First-principles data

crystal & space group & theory & 300 K lattice-scattering resistivity in the basal plane [μΩ·cm] & phonon-limited resistivity along the c axis at 300 K [μΩ·cm] & λ$_e$-ph & electron mean free path at 300 K [nm] \\
\hline
SrGa2 & P6/mmm & DFT (PBEsol) & 24.84 & 56.98 & 0.380 & 6.930 \\